Computed values

- O vacancy in the vicinity of the a-SiO₂/a-La₂O₃ interface, at a depth of 6.0 Å in amorphous SiO₂ from interface 1, 2-fold coordinated by Si: HSE06 (remark: one site in one model; shallow levels aren't counted) stable charge with the Fermi level at the VBM of amorphous La2O3 2 e, stable charge with the Fermi level at the CBM of amorphous La2O3 0.00 e
- an O vacancy near the interface of amorphous La2O3 on amorphous HfO2, 1.3 Å into the amorphous HfO2 from interface 1, at a site bonded to 3 Hf + 1 La: HISS (remark: one site in one model; shallow levels aren't counted; the defect moves or rebonds away from this site; a lower structure may be missing) stable charge with the Fermi level at the VBM of amorphous La2O3 2 e, stable charge with the Fermi level at the CBM of amorphous La2O3 -2 e